Computed values

bare m-HfO2(-111) surface, surface O atom (bonded to 2 Hf, and to Si of the adsorbate; 0.1 Å above the adsorbate-free surface's top heavy atom) beside intact adsorbed Si2Cl6, θ = 0.76 nm⁻² by HSE06 ΔSCF on r2SCAN+rVV10 geometries (remark: its lab check passed, but had no case like this; at best metastable, as a reacted form is lower) → core-level O 1s binding energy (from the vacuum level of the adsorbate-free surface, calibrated to one measured line) 536.25 eV, core-level O 1s binding-energy shift (relative to the substrate's own line) 0.77 eV
(101) surface of α-cristobalite SiO2 with a single-silanol density of 4.9 nm⁻², surface O atom (bonded to H and Si, and to Mn of the adsorbate; level with the adsorbate-free surface's top heavy atom) beside the adsorbed product of the step O-Mn(EtCp)* + HCOOH → O-Mn(O2CH)* + EtCpH (earlier: Mn(EtCp)2 binds at O-H and loses EtCp as EtCpH), θ = 0.61 nm⁻² by r2SCAN ΔSCF on r2SCAN+rVV10 geometries (remark: its lab check passed, but had no case like this; the product may have lower forms) → core-level O 1s binding energy (from the vacuum level of the adsorbate-free surface, calibrated to one measured line) 539.18 eV, core-level O 1s binding-energy shift (relative to the substrate's own line) 1.21 eV, initial-state part of the O 1s shift (relative to the substrate's own line) 0.84 eV, final-state (screening) part of the O 1s shift (relative to the substrate's own line) 0.37 eV
bare, unpassivated (111) Cu2O, surface O atom (bonded to H and 3 Cu; 0.1 Å below the adsorbate-free surface's top heavy atom) beside reacted HF (split into F (on Cu) and H (on O)), θ = 0.81 nm⁻² by HSE06 ΔSCF on r2SCAN+rVV10 geometries (remark: its lab check passed, but had no case like this; another termination may be more stable; the surface is metastable, as it has a lower form; includes a rearrangement of the slab; other products may be lower) → core-level O 1s binding energy (from the vacuum level of the adsorbate-free surface, calibrated to one measured line) 537.90 eV, core-level O 1s binding-energy shift (relative to the substrate's own line) 2.23 eV
clean amorphous Al2O3, surface O atom (bonded to 3 Al; 3.2 Å below the adsorbate-free surface's top heavy atom) beside reacted EtOH (split into C2H5O (on Al) and H (on O)), θ = 0.90 nm⁻² by PBEsol ΔSCF on r2SCAN+rVV10 geometries (remark: one small patch, and a learned potential made the glass; other products may be lower) → core-level O 1s binding energy (from the vacuum level of the adsorbate-free surface, calibrated to one measured line) 537.07 eV, core-level O 1s binding-energy shift (relative to the substrate's own line) 0.18 eV